Formula	Symmetry	Theory	ΔH_f [eV atom⁻¹]
Nb4Co6SiGe	No. 187	r²SCAN	-0.30